First-principles data

| Compound | Space group | System | Method | Remark | Result |
|---|---|---|---|---|---|
| Ca2PtPd3Ga4 | C222 | Zn at the Ga position (site 2 of 3), 1 in 12 | HSE06 hybrid DFT | - | average DOS within approximately ±0.4 eV of the Fermi level 0.369 states/eV per atom |
| RhHg2 | P4/mmm | Mg at the Hg position, 1 in 16 | r2SCAN+SOC | - | average DOS within approximately ±0.4 eV of the Fermi level 0.388 states/eV per atom |
| Ta2V3Rh | P6_3/mmc | - | HISS | - | average DOS within approximately ±0.4 eV of the Fermi level 0.612 states/eV per atom |
| cubic BaNbO3 | - | Sb at the Nb position, 1 in 7 | DFT (PBEsol) | - | average DOS within approximately ±0.4 eV of the Fermi level 0.220 states/eV per atom |
| NbW2S3Te3 | Cm | As at the S position (site 2 of 3), 1 in 9 | HSE06 hybrid DFT | - | average DOS within approximately ±0.4 eV of the Fermi level 0.234 states/eV per atom |
| Ta3V7Ge6 | P-62m | In substituting for Ge (next to 2 Ge, 2 Ta and 7 V), 1 in 12 | HSE06 hybrid DFT | - | average DOS within approximately ±0.4 eV of the Fermi level 0.374 states/eV per atom |
| Ca3PdGa3Ge2 | P31m | Si at the Ge position, 1 in 6 | r2SCAN+SOC | - | average DOS within approximately ±0.4 eV of the Fermi level 0.329 states/eV per atom |
| Sc8AgGa2 | C2/m | neutral Sc vacancy (10-fold site), 33-atom cell | HISS | - | average DOS within approximately ±0.4 eV of the Fermi level 0.713 states/eV per atom |
| purple plague (AuAl2) | Fm-3m | Sn substituting for Au, 1 in 16 | r2SCAN+rVV10 | doubtful | average DOS within approximately ±0.4 eV of the Fermi level 0.279 states/eV per atom |
| CoNi7Ge4 | Pm | Ag at the Ni position (site 2 of 7), 1 in 14 | r2SCAN+rVV10 | - | average DOS within approximately ±0.4 eV of the Fermi level 0.489 states/eV per atom |
| PtSeTe | P3m1 | neutral Te vacancy, 27-atom cell | DFT-LDA | - | average DOS within approximately ±0.4 eV of the Fermi level 0.422 states/eV per atom |
| La5ZnPb3 | P6_3/mcm | - | vdW-DF3-opt1 | - | average DOS within approximately ±0.4 eV of the Fermi level 1.115 states/eV per atom |
| Ba2LaAu | P4mm | Cd at the Au position, 1 in 8 | vdW-DF3-opt1 | - | average DOS within approximately ±0.4 eV of the Fermi level 1.323 states/eV per atom |
| Mg2La3In | C2/m | - | r2SCAN+SOC | - | average DOS within approximately ±0.4 eV of the Fermi level 0.921 states/eV per atom |
| Co2AlSi | Fm-3m | neutral Si-on-Co antisite defect, 32-atom cell | r2SCAN+rVV10 | - | average DOS within approximately ±0.4 eV of the Fermi level 0.207 states/eV per atom; DOS spin polarization near E_F 42.63 %; M_tot per cell 9.832 μ_B; maximum site-projected spin moment 0.796 μ_B |
| MnAl12 | Im-3 | - | r2SCAN+rVV10 | - | average DOS within approximately ±0.4 eV of the Fermi level 0.273 states/eV per atom |
| LaYAuSi3 | Fmmm | neutral Si interstitial, 24-atom cell | vdW-DF | - | average DOS within approximately ±0.4 eV of the Fermi level 0.343 states/eV per atom |
| Ta3Nb4CN6 | I4mm | - | vdW-DF3-opt2 | - | average DOS within approximately ±0.4 eV of the Fermi level 0.418 states/eV per atom |
| WMo8 | I4/mmm | neutral W-on-Mo antisite defect (next to 8 Mo), 27-atom cell | v2-sregTM | - | average DOS within approximately ±0.4 eV of the Fermi level 0.615 states/eV per atom |
| Sc3CoIn2 | P4/mmm | - | r2SCAN meta-GGA | - | average DOS within approximately ±0.4 eV of the Fermi level 0.402 states/eV per atom; DOS spin polarization near E_F 3.92 %; maximum site-projected spin moment 1.584 μ_B |
| omega-phase Ti | - | Si on a lattice site (11-fold site), 1 in 36 | WC | - | average DOS within approximately ±0.4 eV of the Fermi level 1.195 states/eV per atom |
| TaW3S2Se6 | Pmm2 | neutral Se vacancy (site 1 of 3), 24-atom cell | r2SCAN+rVV10 | - | average DOS within approximately ±0.4 eV of the Fermi level 0.356 states/eV per atom |
| AlB2 | P-3m1 | Re at the Al position, 1 in 18 | DFT (PBEsol) | - | average DOS within approximately ±0.4 eV of the Fermi level 0.136 states/eV per atom |
| Ti4Co7Ge6 | Im-3m | Zn at the Co position (4-fold site), 1 in 14 | DFT (PBEsol) | - | average DOS within approximately ±0.4 eV of the Fermi level 0.746 states/eV per atom |